First-principles data

rev-vdW-DF2//r2SCAN+rVV10 run on α-cristobalite SiO2(101) with 4.9 single silanols per nm², reaction O-H* + SiMe2(OMe)2 → O-SiMe2(OMe)* + MeOH (first ligand exchange), 1.63 nm² cell (remark: r2SCAN+rVV10 missed its lab check on barriers; a higher saddle may lie on the way) finished: activation barrier (from the adsorbed state) = 1.11 eV, transition-state energy (relative to the separated reactants) = 0.19 eV, reverse barrier (from the adsorbed products) = 1.27 eV